We ran HSE06 on Cr₂AlC MAX phase (P6₃/mmc) and found that its net magnetic moment is 0.14 μB/atom.
We ran r²SCAN+rVV10 on half-Heusler TiCoSb and found that its net magnetic moment is 0.00 μB/atom.